Simulation summary

| crystal | functional | remark | binding energy per unit area [meV/Å²] | interface spacing [Å] | interface dipole potential step [eV] |
|---|---|---|---|---|---|
| monolayer GeI2 stacked on monolayer HfNBr | r2SCAN+rVV10 | - | 11.72 | 3.628 | 0.024 |
| monolayer WSSe stacked on monolayer Mo0.25W0.75S2 | r2SCAN+rVV10 | - | 18.05 | 3.474 | -0.065 |
| monolayer GaSe stacked on monolayer BiI3 | r2SCAN+rVV10 | - | 9.98 | 3.65 | 0.01 |
| monolayer PtTe2 stacked on monolayer HfSe2 | r2SCAN+rVV10 | unreliable, as it has next to no gap | 14.45 | 3.566 | -0.15 |